First-principles data

Compound, System, Method, Remark, Relaxation volume (charge 0) [Å³]
ferroelectric orthorhombic HfO₂, "magnesium atom occupying a hafnium lattice site next to a lanthanum atom occupying a hafnium lattice site, ground-state structure at each charge state q", DD-r2SCAN, not checked against measurements, 12.9